Relaxed structures from a DFT study of interstitial Si at the threading edge (a-type) dislocation in SiC (P63mc)

They can include metastable forms and reference structures, such as a clean host or a free molecule. Learned potentials proposed many of the starting structures, and made any amorphous part.

The defect in the dipole's cell (C240Si241), relaxed in r2SCAN:
481
Lattice="13.9724 -16.1839 0.0157 16.7774 16.1839 -0.0009 0 0 10.0766" pbc="T T T"
Si 3.009 -3.28 0.004
Si 8.894 -3.331 0.01
Si 11.839 -3.196 0.011
Si 14.881 -3.139 0.014
Si 18.015 -3.039 0.019
Si 9.927 -0.518 0.009
Si 12.932 -0.439 0.012
Si 15.98 -0.376 0.031
Si 4.058 2.115 0.01
Si 7.642 2.107 0.023
Si 10.835 2.25 0.006
Si 13.915 2.314 0.007
Si 16.91 2.38 0.01
Si 9.004 4.926 0.001
Si 15.178 5.044 0.004
Si 4.8 -0.778 0.076
Si 7.099 -0.801 0.111
Si 19.114 -0.26 0.124
C 5.952 -3.483 1.848
C 14.864 -13.963 1.895
C 10.441 -11.251 1.883
C 13.507 -11.272 1.894
C 16.638 -11.303 1.905
C 8.999 -8.602 1.88
C 12.039 -8.605 1.89
C 15.118 -8.584 1.899
C 18.238 -8.544 1.905
C 21.332 -8.516 1.908
C 7.479 -6.02 1.875
C 10.496 -5.965 1.887
C 13.522 -5.905 1.896
C 16.609 -5.837 1.9
C 19.763 -5.683 1.911
C 22.898 -5.722 1.899
C 8.893 -3.363 1.886
C 3.023 -3.276 1.886
C 11.834 -3.223 1.899
C 14.86 -3.163 1.906
C 24.647 -3.076 1.899
C 17.983 -3.043 1.915
C 21.404 -2.836 1.886
C 7.27 -0.752 1.94
C 4.667 -0.689 1.925
C 1.845 -0.495 1.871
C 10.002 -0.538 1.887
C 12.92 -0.451 1.894
C 15.891 -0.392 1.907
C 26.596 -0.412 1.886
C 29.621 -0.445 1.891
C 23.595 -0.312 1.862
C 18.822 -0.152 1.927
C 4.12 2.098 1.895
C 7.505 2.065 1.906
C 10.761 2.224 1.897
C 13.857 2.304 1.891
C 25.533 2.311 1.869
C 28.542 2.253 1.884
C 16.829 2.404 1.882
C 19.747 2.512 1.857
C 22.624 2.462 1.852
C 5.822 4.83 1.892
C 8.972 4.901 1.901
C 12.095 4.983 1.894
C 15.151 5.037 1.888
C 24.201 5.013 1.872
C 18.164 5.08 1.88
C 21.186 5.104 1.878
C 22.723 7.63 1.875
C 10.466 7.688 1.891
C 13.564 7.698 1.887
C 16.616 7.702 1.884
C 19.654 7.672 1.878
C 21.2 10.201 1.873
C 18.181 10.316 1.882
C 12.065 10.386 1.884
C 15.146 10.368 1.884
C 16.828 13.024 1.884
C 13.784 13.058 1.883
Si 13.237 -14.86 2.52
Si 11.935 -12.159 2.519
Si 15.031 -12.179 2.52
Si 10.504 -9.493 2.52
Si 13.57 -9.491 2.523
Si 16.676 -9.481 2.524
Si 19.791 -9.49 2.524
Si 8.997 -6.867 2.521
Si 5.946 -6.835 2.52
Si 12.025 -6.838 2.524
Si 15.089 -6.781 2.525
Si 18.213 -6.685 2.526
Si 21.324 -6.646 2.526
Si 4.447 -4.264 2.514
Si 7.447 -4.303 2.515
Si 10.407 -4.213 2.523
Si 13.393 -4.119 2.527
Si 16.487 -4.03 2.53
Si 26.16 -4.014 2.527
Si 22.98 -3.889 2.526
Si 19.707 -3.777 2.537
Si 5.962 -1.784 2.511
Si 8.704 -1.615 2.523
Si 3.19 -1.514 2.531
Si 11.534 -1.435 2.525
Si 14.495 -1.373 2.527
Si 25.004 -1.306 2.512
Si 28.049 -1.35 2.522
Si 17.56 -1.244 2.528
Si 21.955 -1.027 2.499
Si 5.738 0.96 2.467
Si 9.275 1.188 2.507
Si 2.389 1.253 2.501
Si 12.417 1.325 2.519
Si 15.445 1.39 2.522
Si 26.963 1.358 2.516
Si 18.358 1.513 2.504
Si 23.991 1.453 2.501
Si 21.168 1.561 2.504
Si 4.219 3.919 2.498
Si 7.419 3.905 2.501
Si 10.585 4.028 2.513
Si 13.672 4.092 2.519
Si 25.667 4.074 2.512
Si 16.688 4.153 2.52
Si 19.69 4.235 2.517
Si 22.666 4.196 2.514
Si 8.925 6.74 2.515
Si 24.235 6.75 2.516
Si 12.032 6.784 2.517
Si 15.099 6.805 2.52
Si 18.134 6.819 2.52
Si 21.183 6.822 2.521
Si 19.668 9.397 2.52
Si 10.481 9.51 2.513
Si 13.593 9.479 2.515
Si 16.646 9.457 2.519
Si 15.271 12.138 2.515
Si 18.273 12.065 2.519
Si 17.082 14.8 2.512
C 5.947 -1.872 4.328
C 13.279 -14.866 4.421
C 11.953 -12.169 4.415
C 15.047 -12.183 4.42
C 10.51 -9.505 4.411
C 13.576 -9.499 4.419
C 16.681 -9.485 4.427
C 19.793 -9.506 4.433
C 8.999 -6.88 4.404
C 12.022 -6.852 4.415
C 5.943 -6.843 4.4
C 15.085 -6.791 4.426
C 18.216 -6.694 4.433
C 21.327 -6.663 4.434
C 4.442 -4.292 4.386
C 7.448 -4.334 4.391
C 10.402 -4.242 4.406
C 13.369 -4.138 4.422
C 16.467 -4.047 4.434
C 26.185 -4.023 4.427
C 23.004 -3.945 4.439
C 19.732 -3.778 4.441
C 8.731 -1.696 4.402
C 3.234 -1.537 4.405
C 11.49 -1.465 4.419
C 14.433 -1.401 4.423
C 28.099 -1.364 4.417
C 17.435 -1.301 4.429
C 25.057 -1.318 4.408
C 22.064 -1.245 4.402
Si 20.744 -0.052 4.388
C 5.669 1.049 4.414
C 9.244 1.183 4.425
C 2.422 1.256 4.413
C 12.359 1.313 4.425
C 26.999 1.346 4.411
C 15.381 1.375 4.426
C 24 1.421 4.396
C 18.279 1.577 4.423
C 21.135 1.698 4.384
C 4.22 3.927 4.409
C 7.409 3.877 4.415
C 10.569 4.015 4.417
C 13.65 4.077 4.419
C 25.675 4.058 4.407
C 16.663 4.156 4.417
C 22.675 4.199 4.394
C 19.663 4.268 4.397
C 8.919 6.723 4.418
C 24.239 6.747 4.402
C 12.028 6.771 4.417
C 15.092 6.8 4.414
C 18.122 6.824 4.404
C 21.181 6.822 4.398
C 19.665 9.388 4.398
C 10.49 9.488 4.418
C 13.601 9.472 4.413
C 16.65 9.454 4.406
C 15.297 12.128 4.407
C 18.291 12.056 4.398
C 17.133 14.783 4.407
Si 14.893 -13.969 5.043
Si 10.451 -11.263 5.039
Si 13.52 -11.28 5.04
Si 16.644 -11.309 5.038
Si 9.001 -8.61 5.04
Si 12.041 -8.616 5.042
Si 15.118 -8.591 5.043
Si 18.238 -8.558 5.044
Si 21.331 -8.534 5.046
Si 7.476 -6.038 5.041
Si 10.491 -5.983 5.043
Si 13.511 -5.916 5.045
Si 16.599 -5.845 5.048
Si 22.918 -5.762 5.046
Si 19.759 -5.708 5.043
Si 5.948 -3.528 5.046
Si 8.883 -3.421 5.048
Si 3.049 -3.291 5.033
Si 11.804 -3.24 5.044
Si 14.822 -3.172 5.047
Si 24.683 -3.085 5.043
Si 4.784 -0.707 5
Si 29.682 -0.455 5.049
Si 26.653 -0.425 5.04
Si 23.641 -0.336 5.033
Si 7.494 2.022 5.038
Si 4.118 2.111 5.019
Si 10.735 2.214 5.042
Si 28.572 2.242 5.041
Si 13.819 2.285 5.049
Si 25.548 2.291 5.038
Si 22.635 2.472 5.035
Si 5.821 4.815 5.03
Si 8.963 4.875 5.028
Si 12.084 4.966 5.037
Si 15.134 5.028 5.043
Si 24.208 5.014 5.036
Si 18.14 5.092 5.042
Si 21.18 5.101 5.032
Si 22.72 7.624 5.038
Si 10.47 7.666 5.033
Si 13.564 7.689 5.037
Si 16.613 7.702 5.038
Si 19.651 7.668 5.037
Si 21.197 10.188 5.039
Si 18.191 10.31 5.035
Si 12.079 10.376 5.034
Si 15.159 10.362 5.035
Si 16.862 13.015 5.033
Si 13.822 13.052 5.029
Si 17.946 -3.038 5.056
Si 21.467 -2.958 5.058
Si 7.249 -1.015 5.096
Si 9.935 -0.559 5.066
Si 1.923 -0.506 5.054
Si 12.858 -0.469 5.054
Si 15.819 -0.404 5.056
Si 18.637 -0.127 5.099
Si 16.774 2.4 5.064
Si 19.681 2.564 5.051
C 14.878 -13.964 6.937
C 13.511 -11.268 6.93
C 16.634 -11.3 6.934
C 10.446 -11.248 6.924
C 9.005 -8.585 6.92
C 12.04 -8.597 6.928
C 15.116 -8.582 6.936
C 18.235 -8.561 6.943
C 21.332 -8.531 6.945
C 7.482 -6.005 6.915
C 10.489 -5.949 6.924
C 13.515 -5.896 6.935
C 16.607 -5.842 6.944
C 19.751 -5.718 6.944
C 22.885 -5.723 6.948
C 5.949 -3.503 6.907
C 8.861 -3.351 6.915
C 3.041 -3.287 6.902
C 11.801 -3.217 6.928
C 14.841 -3.161 6.938
C 24.62 -3.061 6.938
C 21.326 -2.85 6.95
C 5.126 -0.787 6.875
C 6.76 -0.808 6.89
C 2.045 -0.51 6.936
C 9.782 -0.544 6.944
C 12.833 -0.46 6.939
C 29.698 -0.451 6.936
C 15.853 -0.402 6.943
C 26.628 -0.418 6.928
C 23.582 -0.332 6.905
C 4.114 2.118 6.923
C 7.576 2.097 6.936
C 10.777 2.237 6.937
C 28.557 2.249 6.929
C 13.853 2.3 6.939
C 25.532 2.303 6.921
C 16.84 2.366 6.948
C 22.628 2.527 6.893
C 19.736 2.563 6.912
C 5.83 4.809 6.931
C 8.988 4.911 6.924
C 12.1 4.991 6.929
C 15.156 5.033 6.931
C 24.209 5.044 6.915
C 18.157 5.105 6.92
C 21.183 5.157 6.9
C 10.468 7.691 6.929
C 13.567 7.705 6.927
C 16.615 7.717 6.921
C 19.649 7.697 6.913
C 22.725 7.659 6.913
C 21.197 10.213 6.911
C 18.185 10.328 6.915
C 12.062 10.398 6.927
C 15.152 10.38 6.922
C 16.855 13.028 6.916
C 13.795 13.065 6.918
C 17.977 -3.064 6.95
C 18.828 -0.297 6.961
Si 4.576 -2.497 7.545
Si 22.321 0.825 7.532
Si 15.394 13.959 7.55
Si 16.531 -13.104 7.566
Si 13.37 -13.045 7.563
Si 11.996 -10.367 7.561
Si 15.087 -10.384 7.562
Si 18.231 -10.418 7.565
Si 8.967 -10.32 7.56
Si 7.488 -7.72 7.561
Si 10.52 -7.705 7.562
Si 13.565 -7.687 7.563
Si 16.659 -7.661 7.565
Si 19.776 -7.592 7.565
Si 22.877 -7.575 7.569
Si 5.955 -5.188 7.562
Si 8.957 -5.097 7.566
Si 11.96 -5.002 7.563
Si 15.014 -4.958 7.566
Si 18.123 -4.873 7.567
Si 24.499 -4.861 7.563
Si 21.313 -4.755 7.568
Si 7.335 -2.545 7.569
Si 10.233 -2.326 7.566
Si 13.237 -2.249 7.566
Si 16.299 -2.184 7.574
Si 26.276 -2.19 7.561
Si 23.097 -2.079 7.56
Si 19.46 -2.042 7.579
Si 3.76 0.343 7.565
Si 8.073 0.341 7.587
Si 0.575 0.448 7.556
Si 11.208 0.458 7.573
Si 14.256 0.52 7.577
Si 25.189 0.543 7.557
Si 28.233 0.482 7.564
Si 17.238 0.598 7.611
Si 20.071 0.869 7.569
Si 5.84 2.936 7.568
Si 9.115 3.101 7.559
Si 12.263 3.199 7.564
Si 27.087 3.175 7.558
Si 15.301 3.259 7.576
Si 24.133 3.313 7.554
Si 18.239 3.374 7.572
Si 21.19 3.464 7.553
Si 7.386 5.789 7.553
Si 10.515 5.87 7.555
Si 13.609 5.919 7.56
Si 22.716 5.945 7.558
Si 16.639 5.966 7.562
Si 19.658 5.98 7.56
Si 21.19 8.501 7.558
Si 12.023 8.6 7.554
Si 15.101 8.608 7.557
Si 18.145 8.583 7.557
Si 19.729 11.152 7.555
Si 13.643 11.285 7.551
Si 16.71 11.258 7.553
Si 18.429 13.899 7.553
C 8.956 -10.315 9.442
C 7.491 -7.704 9.441
C 5.959 -5.157 9.433
C 8.974 -5.079 9.449
C 4.519 -2.482 9.427
C 7.392 -2.503 9.436
C 3.57 0.373 9.433
C 8.268 0.382 9.443
C 25.068 0.556 9.444
C 22.046 0.832 9.429
C 20.398 0.859 9.449
C 27.053 3.186 9.443
C 24.105 3.315 9.425
C 18.29 3.376 9.438
C 21.201 3.506 9.418
C 16.655 5.97 9.448
C 19.665 5.997 9.439
C 22.72 5.961 9.435
C 21.195 8.513 9.439
C 15.1 8.616 9.449
C 18.142 8.591 9.444
C 19.716 11.158 9.444
C 13.625 11.294 9.448
C 16.693 11.268 9.447
C 18.378 13.912 9.444
C 15.345 13.969 9.445
C 14.448 -15.721 9.455
C 16.502 -13.094 9.469
C 13.334 -13.034 9.457
C 11.983 -10.358 9.453
C 15.077 -10.376 9.463
C 18.231 -10.416 9.472
C 10.522 -7.696 9.45
C 13.567 -7.675 9.46
C 16.663 -7.654 9.467
C 19.775 -7.579 9.473
C 22.877 -7.566 9.472
C 11.976 -4.985 9.459
C 15.032 -4.944 9.464
C 18.138 -4.862 9.47
C 24.485 -4.852 9.463
C 21.315 -4.75 9.474
C 10.285 -2.301 9.455
C 13.291 -2.232 9.463
C 16.363 -2.172 9.474
C 26.227 -2.182 9.461
C 19.556 -2.053 9.497
C 23.048 -2.077 9.461
C 11.318 0.484 9.453
C 14.354 0.54 9.463
C 28.15 0.493 9.453
C 17.4 0.622 9.476
C 5.843 2.897 9.466
C 9.147 3.12 9.466
C 12.303 3.217 9.46
C 15.346 3.277 9.456
C 7.387 5.794 9.46
C 10.526 5.884 9.459
C 13.623 5.932 9.454
C 12.021 8.609 9.452
Si 14.83 -13.957 10.082
Si 13.492 -11.26 10.08
Si 16.618 -11.294 10.085
Si 10.428 -11.237 10.076
Si 8.998 -8.577 10.078
Si 12.036 -8.587 10.08
Si 15.113 -8.573 10.082
Si 18.234 -8.554 10.083
Si 21.331 -8.522 10.086
Si 7.482 -5.983 10.08
Si 10.499 -5.939 10.082
Si 13.526 -5.882 10.082
Si 16.616 -5.827 10.082
Si 19.749 -5.715 10.087
Si 22.884 -5.718 10.077
Si 5.949 -3.44 10.063
Si 24.593 -3.049 10.078
Si 21.317 -2.878 10.066
Si 1.914 -0.497 10.066
Si 26.536 -0.403 10.077
Si 29.616 -0.44 10.082
Si 23.4 -0.29 10.068
Si 25.486 2.318 10.067
Si 28.51 2.259 10.076
Si 19.812 2.544 10.07
Si 22.576 2.516 10.059
Si 5.83 4.81 10.07
Si 12.122 5.003 10.078
Si 24.192 5.044 10.073
Si 18.183 5.104 10.08
Si 21.188 5.172 10.083
Si 10.474 7.7 10.071
Si 13.571 7.713 10.074
Si 16.621 7.719 10.077
Si 19.654 7.709 10.078
Si 22.728 7.669 10.077
Si 21.201 10.234 10.077
Si 18.176 10.332 10.076
Si 12.053 10.407 10.067
Si 15.142 10.386 10.073
Si 16.82 13.039 10.074
Si 13.762 13.076 10.069

The defect in the perfect supercell (C240Si241), relaxed in r2SCAN:
481
Lattice="15.3883 -15.992 0 15.3883 15.992 0 0 0 10.0766" pbc="T T T"
Si 13.838 -13.275 0.021
Si 16.94 -13.281 0.019
Si 12.303 -10.634 0.01
Si 15.391 -10.636 0.011
Si 18.476 -10.64 0.005
Si 7.692 -7.991 0.002
Si 10.769 -7.981 0.005
Si 13.85 -7.98 0.006
Si 16.933 -7.982 0.004
Si 20.013 -7.987 -0.001
Si 6.158 -5.334 0.002
Si 9.233 -5.326 0.003
Si 12.312 -5.323 0.003
Si 15.392 -5.323 0.002
Si 18.472 -5.325 0
Si 4.627 -2.672 0.008
Si 7.698 -2.666 0.002
Si 10.774 -2.664 0
Si 13.852 -2.664 0
Si 16.931 -2.665 -0.001
Si 26.148 -2.676 -0.001
Si 3.085 -0.001 0.019
Si 6.155 -0.002 0.003
Si 9.232 -0.004 -0.001
Si 21.546 -0.002 0
Si 24.621 0.005 0.007
Si 27.701 0.008 0.025
Si 4.619 2.669 0.005
Si 23.08 2.669 0.003
Si 26.148 2.69 0.01
Si 21.544 5.326 0
Si 24.615 5.346 0.005
Si 18.476 10.634 0.002
Si 17.008 13.262 0.026
Si 14.77 14.31 1.57
C 13.834 12.795 1.666
C 15.499 -15.719 1.865
C 13.827 -13.24 1.906
C 16.965 -13.229 1.902
C 12.299 -10.615 1.897
C 15.394 -10.621 1.899
C 18.485 -10.62 1.892
C 7.694 -7.987 1.89
C 10.768 -7.975 1.893
C 13.851 -7.973 1.894
C 16.934 -7.975 1.892
C 20.015 -7.98 1.887
C 6.165 -5.336 1.891
C 9.236 -5.323 1.891
C 12.313 -5.32 1.891
C 15.393 -5.32 1.89
C 18.473 -5.322 1.888
C 21.55 -5.326 1.884
C 24.624 -5.339 1.879
C 4.656 -2.675 1.896
C 7.708 -2.666 1.89
C 10.777 -2.663 1.889
C 13.854 -2.663 1.888
C 16.932 -2.663 1.888
C 20.012 -2.664 1.887
C 23.09 -2.664 1.886
C 26.174 -2.657 1.886
C 3.067 -0.01 1.901
C 6.154 -0.003 1.89
C 9.232 -0.004 1.887
C 12.311 -0.005 1.886
C 15.391 -0.005 1.885
C 18.469 -0.005 1.886
C 21.545 -0.002 1.888
C 24.612 0.01 1.895
C 27.574 0.166 1.898
C 4.615 2.668 1.892
C 7.69 2.658 1.887
C 10.769 2.654 1.883
C 13.85 2.652 1.882
C 16.93 2.651 1.883
C 20.009 2.654 1.886
C 23.077 2.671 1.891
C 26.117 2.747 1.893
C 6.157 5.332 1.887
C 9.227 5.311 1.882
C 12.308 5.306 1.878
C 15.392 5.303 1.878
C 18.477 5.302 1.882
C 21.547 5.323 1.888
C 24.606 5.364 1.892
C 13.851 7.949 1.868
C 16.953 7.932 1.875
C 7.696 7.992 1.883
C 10.758 7.951 1.873
C 20.021 7.969 1.886
C 15.444 10.525 1.866
C 12.279 10.565 1.87
C 18.501 10.601 1.889
C 17.048 13.215 1.875
Si 15.415 -14.053 2.539
Si 13.84 -11.483 2.531
Si 16.951 -11.485 2.53
Si 9.229 -8.862 2.523
Si 12.307 -8.851 2.526
Si 15.393 -8.853 2.526
Si 18.479 -8.857 2.522
Si 21.545 -8.882 2.517
Si 7.7 -6.215 2.521
Si 10.773 -6.204 2.523
Si 13.853 -6.202 2.523
Si 16.933 -6.204 2.522
Si 20.013 -6.208 2.518
Si 23.084 -6.222 2.513
Si 6.178 -3.557 2.524
Si 21.551 -3.552 2.517
Si 24.628 -3.557 2.514
Si 9.241 -3.549 2.521
Si 12.315 -3.547 2.521
Si 15.393 -3.547 2.52
Si 18.472 -3.548 2.519
Si 1.501 -0.93 2.531
Si 4.616 -0.896 2.521
Si 7.693 -0.891 2.52
Si 10.772 -0.889 2.518
Si 13.851 -0.889 2.518
Si 16.93 -0.889 2.518
Si 20.008 -0.889 2.518
Si 23.082 -0.886 2.519
Si 26.149 -0.868 2.533
Si 3.069 1.787 2.524
Si 6.151 1.773 2.519
Si 9.23 1.771 2.517
Si 12.31 1.769 2.515
Si 15.39 1.769 2.515
Si 18.47 1.769 2.517
Si 21.545 1.774 2.519
Si 24.615 1.796 2.523
Si 27.64 1.901 2.535
Si 4.617 4.45 2.521
Si 7.69 4.433 2.516
Si 10.768 4.427 2.512
Si 13.85 4.425 2.51
Si 16.933 4.424 2.513
Si 20.013 4.427 2.517
Si 23.083 4.448 2.522
Si 26.14 4.498 2.527
Si 9.225 7.084 2.51
Si 12.307 7.079 2.504
Si 15.397 7.075 2.504
Si 18.486 7.071 2.513
Si 21.554 7.097 2.519
Si 10.754 9.719 2.501
Si 13.853 9.719 2.493
Si 16.972 9.691 2.504
Si 20.029 9.74 2.52
Si 12.291 12.348 2.479
Si 15.457 12.279 2.499
Si 18.549 12.371 2.52
Si 29.16 -0.271 2.709
C 15.393 -14.168 4.438
C 13.848 -11.514 4.426
C 16.932 -11.518 4.424
C 9.234 -8.871 4.418
C 12.311 -8.861 4.421
C 15.391 -8.862 4.421
C 18.471 -8.868 4.417
C 21.544 -8.884 4.412
C 7.698 -6.216 4.416
C 10.774 -6.207 4.417
C 13.852 -6.205 4.418
C 16.932 -6.206 4.416
C 20.01 -6.212 4.413
C 23.084 -6.222 4.407
C 6.159 -3.557 4.418
C 21.55 -3.552 4.411
C 24.626 -3.557 4.407
C 9.235 -3.55 4.416
C 12.313 -3.547 4.415
C 15.392 -3.547 4.415
C 18.471 -3.549 4.413
C 1.512 -0.89 4.423
C 4.609 -0.893 4.417
C 7.69 -0.89 4.415
C 10.77 -0.888 4.413
C 13.85 -0.888 4.412
C 16.93 -0.888 4.412
C 20.009 -0.888 4.413
C 23.086 -0.887 4.415
C 26.163 -0.878 4.426
C 3.07 1.783 4.42
C 6.15 1.774 4.414
C 9.229 1.773 4.412
C 12.309 1.772 4.41
C 15.39 1.772 4.409
C 18.47 1.772 4.411
C 21.548 1.775 4.414
C 24.623 1.787 4.42
C 27.687 1.82 4.433
C 4.614 4.447 4.416
C 7.69 4.436 4.411
C 10.769 4.433 4.407
C 13.85 4.431 4.405
C 16.932 4.431 4.407
C 20.012 4.434 4.412
C 23.087 4.446 4.417
C 26.156 4.47 4.423
C 9.229 7.096 4.405
C 12.309 7.092 4.399
C 15.394 7.091 4.4
C 18.477 7.09 4.407
C 21.551 7.103 4.414
C 16.944 9.747 4.396
C 10.765 9.755 4.393
C 13.852 9.752 4.388
C 20.016 9.76 4.414
C 12.314 12.434 4.382
C 15.386 12.42 4.383
C 18.473 12.424 4.423
C 29.22 -0.807 4.486
Si 12.307 -10.634 5.048
Si 15.391 -10.635 5.048
Si 18.473 -10.643 5.044
Si 7.695 -7.991 5.041
Si 10.771 -7.981 5.043
Si 13.851 -7.978 5.044
Si 16.933 -7.98 5.042
Si 20.011 -7.987 5.038
Si 6.159 -5.333 5.04
Si 9.234 -5.324 5.041
Si 12.312 -5.321 5.041
Si 15.392 -5.321 5.04
Si 18.472 -5.323 5.038
Si 21.549 -5.328 5.035
Si 24.624 -5.338 5.027
Si 4.618 -2.671 5.042
Si 7.695 -2.665 5.04
Si 10.773 -2.662 5.039
Si 13.852 -2.662 5.038
Si 16.932 -2.662 5.037
Si 20.011 -2.664 5.036
Si 23.088 -2.665 5.034
Si 26.165 -2.667 5.023
Si 3.071 0.001 5.032
Si 6.15 -0.002 5.038
Si 9.23 -0.002 5.037
Si 12.31 -0.002 5.036
Si 15.39 -0.002 5.035
Si 18.47 -0.002 5.036
Si 21.547 0 5.038
Si 24.619 0.008 5.042
Si 4.614 2.668 5.039
Si 7.69 2.661 5.036
Si 10.769 2.658 5.033
Si 13.85 2.657 5.032
Si 16.93 2.657 5.033
Si 20.009 2.66 5.037
Si 23.082 2.67 5.04
Si 6.155 5.331 5.036
Si 9.23 5.321 5.032
Si 12.31 5.318 5.027
Si 15.391 5.317 5.028
Si 18.472 5.317 5.033
Si 21.547 5.328 5.038
Si 24.617 5.347 5.044
Si 7.696 7.992 5.032
Si 10.77 7.981 5.024
Si 13.851 7.977 5.018
Si 16.936 7.974 5.026
Si 20.011 7.985 5.036
Si 12.308 10.643 4.999
Si 15.398 10.63 5.005
Si 18.474 10.643 5.035
Si 13.852 13.341 4.983
Si 16.916 13.318 5.029
Si 15.395 -15.953 5.076
Si 13.845 -13.288 5.054
Si 16.937 -13.294 5.051
Si 27.665 0.049 5.09
Si 26.146 2.696 5.053
C 13.845 -13.303 6.941
C 16.931 -13.307 6.938
C 12.308 -10.643 6.936
C 15.39 -10.645 6.936
C 18.471 -10.648 6.932
C 7.693 -7.992 6.929
C 10.771 -7.985 6.931
C 13.851 -7.983 6.932
C 16.931 -7.985 6.931
C 20.01 -7.99 6.926
C 6.155 -5.332 6.929
C 9.232 -5.326 6.929
C 12.312 -5.324 6.929
C 15.392 -5.324 6.929
C 18.471 -5.326 6.927
C 21.549 -5.329 6.923
C 24.624 -5.337 6.917
C 4.612 -2.668 6.93
C 7.692 -2.665 6.928
C 10.772 -2.664 6.927
C 13.851 -2.664 6.926
C 16.931 -2.664 6.926
C 20.011 -2.665 6.925
C 23.088 -2.666 6.923
C 26.161 -2.669 6.914
C 3.073 0.001 6.925
C 6.151 -0.002 6.928
C 9.23 -0.003 6.925
C 12.31 -0.004 6.924
C 15.39 -0.004 6.924
C 18.47 -0.004 6.925
C 21.547 -0.001 6.926
C 24.621 0.005 6.932
C 4.615 2.668 6.929
C 7.691 2.661 6.925
C 10.77 2.657 6.921
C 13.85 2.656 6.92
C 16.93 2.656 6.921
C 20.008 2.659 6.925
C 23.082 2.668 6.929
C 26.153 2.682 6.94
C 6.156 5.331 6.925
C 9.23 5.321 6.92
C 12.31 5.317 6.915
C 15.391 5.316 6.916
C 18.471 5.317 6.921
C 21.545 5.328 6.926
C 24.618 5.342 6.932
C 7.696 7.992 6.921
C 10.768 7.979 6.911
C 13.851 7.976 6.906
C 16.935 7.974 6.914
C 20.008 7.987 6.924
C 12.298 10.638 6.879
C 15.405 10.632 6.882
C 18.468 10.649 6.923
C 13.848 13.323 6.921
C 15.387 -15.979 6.983
C 27.683 0.02 6.962
C 16.906 13.326 6.958
Si 26.164 -4.452 7.54
Si 27.683 -1.774 7.548
Si 10.77 6.203 7.547
Si 13.85 6.2 7.544
Si 16.931 6.199 7.548
Si 9.236 8.876 7.548
Si 12.309 8.861 7.533
Si 15.394 8.855 7.535
Si 13.852 11.492 7.474
Si 16.925 11.526 7.549
Si 12.302 -12.416 7.57
Si 15.39 -12.418 7.57
Si 18.474 -12.423 7.565
Si 10.767 -9.758 7.564
Si 13.849 -9.757 7.566
Si 16.932 -9.759 7.564
Si 20.011 -9.765 7.559
Si 9.23 -7.101 7.561
Si 12.31 -7.098 7.562
Si 15.392 -7.098 7.562
Si 18.472 -7.1 7.559
Si 21.55 -7.105 7.555
Si 4.615 -4.448 7.559
Si 7.692 -4.441 7.56
Si 10.771 -4.439 7.56
Si 13.852 -4.438 7.56
Si 16.932 -4.439 7.558
Si 20.011 -4.44 7.556
Si 23.089 -4.444 7.552
Si 3.079 -1.775 7.562
Si 6.154 -1.778 7.561
Si 9.232 -1.778 7.559
Si 12.311 -1.778 7.557
Si 15.391 -1.778 7.557
Si 18.471 -1.778 7.556
Si 21.548 -1.778 7.556
Si 24.622 -1.776 7.555
Si 1.557 0.911 7.566
Si 4.616 0.89 7.56
Si 7.692 0.885 7.557
Si 10.77 0.883 7.555
Si 13.85 0.881 7.554
Si 16.93 0.882 7.555
Si 20.007 0.884 7.557
Si 23.081 0.891 7.561
Si 26.143 0.907 7.581
Si 29.221 0.919 7.575
Si 9.231 3.545 7.553
Si 12.31 3.542 7.55
Si 15.39 3.541 7.551
Si 18.469 3.543 7.554
Si 6.156 3.554 7.558
Si 21.543 3.552 7.558
Si 24.613 3.568 7.565
Si 7.696 6.215 7.553
Si 20.006 6.211 7.556
Si 23.078 6.225 7.561
Si 18.468 8.869 7.553
Si 21.542 8.883 7.559
Si 15.365 14.22 7.584
C 13.854 11.409 9.325
C 21.551 -7.104 9.449
C 26.168 -4.456 9.44
C 23.09 -4.443 9.447
C 27.683 -1.787 9.448
C 10.771 0.88 9.449
C 13.851 0.878 9.448
C 16.93 0.879 9.449
C 9.231 3.542 9.447
C 12.31 3.537 9.444
C 15.39 3.535 9.444
C 18.469 3.538 9.447
C 7.697 6.214 9.448
C 10.768 6.194 9.44
C 13.851 6.19 9.437
C 16.934 6.189 9.441
C 20.007 6.207 9.449
C 12.304 8.838 9.427
C 15.4 8.834 9.427
C 9.236 8.874 9.443
C 18.472 8.861 9.446
C 16.929 11.512 9.439
C 12.299 -12.41 9.463
C 15.39 -12.416 9.465
C 18.478 -12.416 9.457
C 10.765 -9.756 9.458
C 13.848 -9.757 9.461
C 16.933 -9.758 9.458
C 20.014 -9.762 9.452
C 9.23 -7.1 9.455
C 12.31 -7.098 9.456
C 15.392 -7.098 9.456
C 18.473 -7.1 9.453
C 4.616 -4.449 9.454
C 7.693 -4.442 9.454
C 10.772 -4.439 9.454
C 13.852 -4.439 9.454
C 16.932 -4.44 9.453
C 20.012 -4.44 9.45
C 3.089 -1.775 9.452
C 6.159 -1.779 9.454
C 9.235 -1.779 9.452
C 12.313 -1.78 9.451
C 15.392 -1.78 9.451
C 18.471 -1.78 9.451
C 21.548 -1.778 9.45
C 24.621 -1.775 9.451
C 1.571 0.925 9.452
C 4.615 0.889 9.456
C 7.692 0.883 9.452
C 20.008 0.882 9.45
C 23.083 0.891 9.455
C 26.157 0.902 9.468
C 29.215 0.934 9.465
C 6.156 3.554 9.452
C 21.543 3.551 9.452
C 24.612 3.568 9.456
C 23.077 6.225 9.454
C 21.542 8.882 9.452
C 15.359 14.21 9.678
Si 13.712 13.11 9.954
Si 15.394 -15.829 10.066
Si 21.551 -5.329 10.073
Si 24.625 -5.341 10.067
Si 20.01 -2.665 10.075
Si 23.085 -2.666 10.074
Si 12.311 -0.005 10.074
Si 15.39 -0.006 10.074
Si 18.469 -0.005 10.074
Si 7.692 2.659 10.075
Si 10.77 2.655 10.071
Si 13.85 2.652 10.07
Si 16.93 2.653 10.071
Si 20.007 2.657 10.075
Si 6.158 5.331 10.075
Si 9.23 5.316 10.07
Si 12.309 5.31 10.066
Si 15.391 5.308 10.066
Si 18.472 5.311 10.071
Si 7.697 7.991 10.071
Si 10.766 7.965 10.063
Si 13.852 7.961 10.057
Si 16.939 7.958 10.065
Si 20.011 7.981 10.075
Si 12.3 10.599 10.055
Si 15.402 10.595 10.054
